## PtTa(110) surface (P4/nmm), 7.1 Å thick layer
r2SCAN+D3(BJ) results
work function: 4.70 eV

## Sn3Pd4Sr2As (P-4m2), Au-on-Pd substitution (Au_Pd) (site 3 of 3), 1-in-16 replacement
r²SCAN results
density of states within about 0.4 eV of the Fermi level: 0.450 states/eV per atom

## ZrCoSi (P4/nmm), (100) surface, 5.6 Å film
LDA results
work function: 4.12 eV

## ZnPd2La2 (C2/m)
MACE-MPA-0 (machine-learned potential) results
shear modulus (Hill average): 16.70 GPa
Young's modulus (Hill average): 46.11 GPa
Poisson's ratio (Hill average): 0.380
longitudinal speed of sound in a polycrystal: 3.310 km/s
transverse speed of sound in a polycrystal: 1.454 km/s
elastic Debye temperature: 170.9 K